[GLLB-SC] AlN (F-43m), +2.25% biaxial strain in the (111) plane, other dimensions held: computed band gap = 5.78 eV [experimental value: unstrained AlN (zinc blende, F-43m): band gap = 5.34 eV (indirect)]
[LAK] Lu-Ti-Nb-Al compound LuTiNbAl (#25), constrained to the LuHfNbAl lattice: computed band gap = 0.00 eV